Ar trapped at a vacancy in Rh (space group Fm-3m) (Ar next to 12 Rh) was studied in PBEsol on rescaled r²SCAN geometries (remark: not checked against measurements; the small cell strains the interstitial, raising its energy), where its binding energy of interstitial Ar to the vacancy (positive if they attract, without zero-point energy) equals 7.38 eV and its binding energy of interstitial Ar to the vacancy (positive if they attract, with zero-point energy from r2SCAN) equals 7.42 eV.

Within r²SCAN, Ar trapped at a vacancy in Cu (space group Fm-3m) (Ar next to 12 Cu) (remark: not checked against measurements; the small cell strains the interstitial, raising its energy) is found to have a binding energy of interstitial Ar to the vacancy (positive if they attract, without zero-point energy) of 4.31 eV and a binding energy of interstitial Ar to the vacancy (positive if they attract, with zero-point energy) of 4.31 eV.